Compound	Space group	Functional	Calculated Kane parameter E_p for the transition across the lowest direct bandgap [eV]
α-tetraphosphorus tetrasulfide	#15	r²SCAN+rVV10	0.00